First-principles data

| Formula | System | Method | Remark | log10 of the uptake selectivity for Ru(0001) over Si3N4 (ratio of rates) at 150 °C | log10 of the uptake selectivity for Ru(0001) over Si3N4 (ratio of rates) at 250 °C | log10 of the uptake selectivity for Ru(0001) over Si3N4 (ratio of rates) at 350 °C |
|---|---|---|---|---|---|---|
| Ru(0001) (bare) against a-Si3N4 terminated by NH2 at 4.3 per nm² and NH at 4.3 per nm² | initial uptake of tricarbonyl(2,3-dimethylbutadiene)ruthenium with no inhibitor, precursor partial pressure 10 Pa | transition-state theory on optB88-vdW//r2SCAN+rVV10 (no better than guessing on published processes) | r2SCAN+rVV10 missed its lab check on sticking probabilities; first steps on ideal surfaces, not a film's selectivity; one patch of a glass that a learned potential made; the slab has a lower form; this approach missed its lab check on selectivity; uptake on Ru(0001) may be too high | 14.2 | 12.3 | 11.0 |